Task: estimate the r2SCAN+rVV10 result for hexagonal Hf(10-10)/hexagonal ZnO(10-10).
Answer: shortest nearest-neighbor distance across the interface 1.97 Å and interface dipole potential step ΔV -0.40 eV

Task: estimate the r2SCAN+rVV10 result for tetragonal NbRu(101)/C-type Gd$_{2}$O$_{3}$(110).
Answer: shortest nearest-neighbor distance across the interface 1.96 Å and interface dipole potential step ΔV 2.85 eV

Q: What does r2SCAN+rVV10 give for Na(110) deposited on MnP-type PtSi(111)?
A: The work of separation (WoS) is 1.67 J m-2, the W$_{ad}$ (capped at 2γ_metal) is 0.53 J m-2, the wetting angle is 0 deg and the separation between the metal and substrate slabs is 1.82 Å.

Q: What does r2SCAN+rVV10 give for cubic ScPt(110)/cubic MgSe$_{2}$(110)?
A: The shortest nearest-neighbor distance across the interface is 2.45 Å and the interface dipole potential step ΔV is -0.34 eV.